First-principles data

At the HSE06 level, the point defect Pd_Al in aluminum antimonide (AlSb) (F4̄3m) (remark: spin-orbit coupling matters here, and is left out; less sure for a partly filled d or f shell) shows a transition level above valence band (+1/0) of 0.21 eV, a transition level below conduction band (+1/0) of 1.55 eV, a transition level above valence band (0/-1) of 0.60 eV, a transition level below conduction band (0/-1) of 1.16 eV, a transition level above valence band (-1/-2) of 1.09 eV and a transition level below conduction band (-1/-2) of 0.66 eV.

According to r2SCAN+rVV10, a single P-for-Se substitution in a freestanding 2H-WSe₂ monolayer strained in plane to εxx = εyy = −2% (remark: depends on the cell's size; a carrier spreads over the cell; such values missed their lab check) has a transition level above valence band (0/-1) of 0.44 eV, a transition level below conduction band (0/-1) of 1.32 eV and a transition level relative to the vacuum level (0/-1) of -4.82 eV.

According to HSE06, the W_Hf-Mg_Hf complex in monoclinic hafnium oxide (lowest-energy configuration for each charge state) (remark: not checked against measurements) has a transition level above valence band (0/-1) of 3.30 eV, a pressure coefficient of the transition level's height above the valence band (0/-1) of 11 meV/GPa and a pressure coefficient of the transition level's depth below the conduction band (0/-1) of -10 meV/GPa.

According to DD-RSH-CAM, the point defect S_F in α-aluminum fluoride (remark: the host's gap may be too wide; this method missed its lab check) has a transition level above valence band (+3/+1) of 6.14 eV and a transition level below conduction band (+3/+1) of 9.39 eV.